Computed values

compound  system  theory  remark  result
free-standing (110) slab of tetragonal (P42/nmc) HfO2 with 6 cation layers  orientation given for a 3.6 × 3.6 × 5.2 Å bulk cell, each surface carrying 2 adsorbed H2O per 26 Å²  r2SCAN+rVV10  not checked against measurements; it may have no barrier to the lower form; sensitive to the arrangement of H; only metastable; the k-mesh can miss a band edge  E_vac − E_VBM averaged over both surfaces 5.89 eV; electron affinity χ (two-surface average) 0.70 eV; computed bandgap (counting any surface states) 5.18 eV
free-standing Hf0.5Zr0.5O2 slab (parent phase: polar orthorhombic Pca21, orientation: (111), cation layers: 4)  polar axis along c, alternating Hf and Zr planes, clean surfaces  one-shot HSE06 on r2SCAN+rVV10 orbitals and geometries  this method missed its lab check; the k-mesh can miss a band edge  IP (bulk VBM, P⁺ surface) 7.30 eV; ionization energy from the bulk VBM at the negative polar surface 8.80 eV
slab model of the monoclinic ZrO2 (-111) surface (P21/c, free-standing, 2 cation layers)  nothing adsorbed on either face  one-shot HSE06 on r2SCAN+rVV10 orbitals and geometries  not checked against measurements; the k-mesh can miss a band edge  E_vac − E_VBM averaged over both surfaces 7.53 eV; electron affinity χ (two-surface average) 2.15 eV; computed bandgap (counting any surface states) 5.37 eV
free-standing SnO2(101) thin film (rutile, P42/mnm, 6 cation layers)  -2% in-plane biaxial strain, unpassivated  r2SCAN+rVV10  the same calculation in HSE06 missed its lab check; the k-mesh can miss a band edge  ionisation potential from the bulk valence band maximum averaged over the two faces 7.89 eV